Computed values

orthorhombic NiSi (Pnma), interstitial Br diffusion, kick-out ground state (Br substituting for Si, the Si ejected), highest-energy transition state for diffusion along [010], 3 Ni and 3 Si neighbours of Br, both Ni and Si atoms pushed off their sites
functional: DFT (r2SCAN)
minimum Br-Ni distance: 2.23 Å
minimum Br-Si distance: 2.46 Å
distance from Br to the nearest ideal Si lattice site (vacant): 0.96 Å
shortest Br–V_Ni distance: 1.5 Å